Q: What does HSE06 give for a substitutional platinum impurity at the gold site in L11 AuCu (1 out of 16)?
A: The density of states within about 0.4 eV of the Fermi energy is 0.250 states/eV per atom.

Task: estimate the r2SCAN result for Ru3IrCu2Al6 (space group P4/mmm, #123).
Answer: density of states within about 0.4 eV of the Fermi energy 0.454 states/eV per atom

Task: estimate the HSE06 result for a neutral In vacancy (site 1 of 3) in Ba2Zn3In4Sn (space group P-4m2) (30-atom cell).
Answer: density of states within about 0.4 eV of the Fermi energy 0.329 states/eV per atom

Task: estimate the r2SCAN result for Ag2MnAlS4 (space group C2, #5).
Answer: density of states within about 0.4 eV of the Fermi energy 0.332 states/eV per atom, spin polarization near the Fermi level 89.72 % and maximum site-projected spin moment 4.085 Bohr magnetons